WO2 [P63/mmc] by the RPA on formation and cohesion (on r2SCAN's orbitals) => ACFDT-RPA formation energy -1.94 eV atom⁻¹, cohesive energy in the random-phase approximation 6.38 eV atom⁻¹ [measured: WO2 (P21/c): cohesive energy = 6.63 eV per atom (atomization enthalpy at 298 K, from measured heats, thermochemical cycle); WO2 (monoclinic, P21/c): formation enthalpy = -589.5 kJ/mol (298 K)]
LaCuAl [P-62m] by the RPA on formation and cohesion (on r2SCAN's orbitals) => ACFDT-RPA formation energy -0.38 eV atom⁻¹